Simulation summary

compound, space group, case, method, remark, result
NbRuRhAl, "P4mm, tetragonal", "(1 1 0) slab, 8.5 Å thick layer", rVV10, -, N(E) within ~0.2 eV of E_F 0.598 states/eV per atom
PtGaSi, P4/nmm, "(101) surface, 10.1 Å film", r²SCAN, doubtful, N(E) within ~0.2 eV of E_F 0.451 states/eV per atom
Mn5ZnGa2, "I4/mmm, tetragonal", -, r2SCAN+SOC, -, N(E) within ~0.2 eV of E_F 0.742 states/eV per atom; largest single-site spin moment (m_max) 3.217 μ_B; magnitude of the largest atomic orbital magnetic moment 0.002 μ_B
La2AgCu, Pmc21, "(110) surface, 7.3 Å film", BEEF-vdW, -, N(E) within ~0.2 eV of E_F 1.222 states/eV per atom
WIr2In, "P4/mmm, tetragonal", "(1 1 0) slab, 16.1 Å thick layer", r2SCAN+SOC, -, N(E) within ~0.2 eV of E_F 0.483 states/eV per atom
MnAg3S4, "I-42m, tetragonal", "(1 0 0) slab, 11.2 Å thick layer", GGA-PBEsol, -, N(E) within ~0.2 eV of E_F 0.271 states/eV per atom; spin polarisation of the electronic states near the Fermi level 96.35 %; largest single-site spin moment (m_max) 2.194 μ_B
beta-LiSn, -, "(0 0 1) slab, 17.1 Å thick layer", GGA-PBEsol, -, N(E) within ~0.2 eV of E_F 0.411 states/eV per atom
HfCrSi, "Pnma, orthorhombic", "(0 1 0) slab, 5.1 Å thick layer", r²SCAN, doubtful, N(E) within ~0.2 eV of E_F 0.683 states/eV per atom; spin polarisation of the electronic states near the Fermi level 38.61 %; largest single-site spin moment (m_max) 3.475 μ_B
In2Sb2Se3Te3, "C2/m, monoclinic", -, MVS, -, N(E) within ~0.2 eV of E_F 0.191 states/eV per atom
ordered Ag2Te0.5Se2.5, "I4/m, tetragonal", -, optB88-vdW, -, N(E) within ~0.2 eV of E_F 0.497 states/eV per atom
HfRhCuZn, "F-43m, cubic", -, SOGGA, -, N(E) within ~0.2 eV of E_F 0.652 states/eV per atom; mean Fermi velocity ⟨v_F⟩ 4.632 10⁵ m/s
BaRuIrAs2, -, "slab cut parallel to the (100) plane, ~8 Å thick", MGGAC, -, N(E) within ~0.2 eV of E_F 0.508 states/eV per atom
Fe5C2, C2/c, "(001) surface, 12.2 Å film", GGA-PBEsol, -, N(E) within ~0.2 eV of E_F 0.903 states/eV per atom; spin polarisation of the electronic states near the Fermi level -25.33 %; largest single-site spin moment (m_max) 2.519 μ_B
Ca4Rh2Zn3, "C2/m, monoclinic", "(1 0 0) slab, 14.5 Å thick layer", SG4, doubtful, N(E) within ~0.2 eV of E_F 0.503 states/eV per atom
Au6Sn3Bi, "Cmc21, orthorhombic", "(1 0 0) slab, 9.3 Å thick layer", GGA-PBEsol, -, N(E) within ~0.2 eV of E_F 0.359 states/eV per atom
Y5NiAu4, "P4/mmm, tetragonal", "(1 0 1) slab, 3.4 Å thick layer", AM05, -, N(E) within ~0.2 eV of E_F 1.270 states/eV per atom
ZrPd2Cu, -, "(100) film, about 8 Å thick ({110} on the underlying tetragonal axes)", LDA, -, N(E) within ~0.2 eV of E_F 0.897 states/eV per atom
BaCaZn2Ge2, P-3m1, -, r²SCAN, -, N(E) within ~0.2 eV of E_F 0.145 states/eV per atom
LaSc2In3, "P4/mmm, tetragonal", "(1 1 0) slab, 10.2 Å thick layer", v2-sregTM, -, N(E) within ~0.2 eV of E_F 0.799 states/eV per atom
Ta6W5Ru, "Immm, orthorhombic", "(0 0 1) slab, 6.8 Å thick layer", GGA-PBEsol, -, N(E) within ~0.2 eV of E_F 1.093 states/eV per atom
Co2Pd3Ni2, R3m, "(11-20) surface, 6.5 Å film", r²SCAN, -, N(E) within ~0.2 eV of E_F 0.873 states/eV per atom; spin polarisation of the electronic states near the Fermi level -64.73 %; largest single-site spin moment (m_max) 2.251 μ_B
Fe5Ir4, "I4/mmm, tetragonal", "(1 1 0) slab, 11.0 Å thick layer", r²SCAN, -, N(E) within ~0.2 eV of E_F 0.934 states/eV per atom; spin polarisation of the electronic states near the Fermi level -5.80 %; largest single-site spin moment (m_max) 3.162 μ_B
BaPdIn, "C2/m, monoclinic", "(1 1 0) slab, 8.8 Å thick layer", TM, -, N(E) within ~0.2 eV of E_F 0.667 states/eV per atom
Nb5Mo, Cmmm, "(010) surface, 20.5 Å film", LDA (VWN), -, N(E) within ~0.2 eV of E_F 1.145 states/eV per atom
CaAg2Sn, Pmmn, "(100) surface, 12.2 Å film", r²SCAN, -, N(E) within ~0.2 eV of E_F 0.372 states/eV per atom
BaZrIr, P4/nmm, "(100) surface, 9.3 Å film", r²SCAN, -, N(E) within ~0.2 eV of E_F 1.110 states/eV per atom
Al2AsSb, R-3m, -, LDA, -, N(E) within ~0.2 eV of E_F 0.375 states/eV per atom; mean Fermi velocity ⟨v_F⟩ 8.328 10⁵ m/s
NiAs-type IrSn, P63/mmc, "(100) surface, 10.0 Å film", HSE, -, N(E) within ~0.2 eV of E_F 0.338 states/eV per atom
HfCoAl, "P-62m, hexagonal", -, GGA-PBEsol, -, N(E) within ~0.2 eV of E_F 0.709 states/eV per atom; arithmetic mean of the Voigt and Reuss shear moduli 58.36 GPa; Hill-averaged Young's modulus 156.3 GPa; C11 239.3 GPa; C12 98.12 GPa; C13 151.0 GPa
PtAuAg2, "R-3m, rhombohedral", "(11-20) slab, 4.2 Å thick layer", optB88-vdW, doubtful, N(E) within ~0.2 eV of E_F 0.570 states/eV per atom
AuZn5, "P-62m, hexagonal", "(10-10) slab, 8.2 Å thick layer", GGA-PBEsol, doubtful, N(E) within ~0.2 eV of E_F 0.328 states/eV per atom
ZrTi6Ge4, "R-3m, rhombohedral", "(0001) slab, 14.0 Å thick layer", r2SCAN+SOC, -, N(E) within ~0.2 eV of E_F 1.046 states/eV per atom